Computed values

compound & case & theory & shortest B-Ru distance [Å] & shortest B-Al distance [Å] & expansion normal to the boundary, relative to the clean one [Å] \\
\hline
interstitially B-doped Σ5 (210)[001] symmetric tilt GB in CsCl-type RuAl & 0.84 at/nm² of solute & r2SCAN & 2.03 & 2.28 & 0.02 \\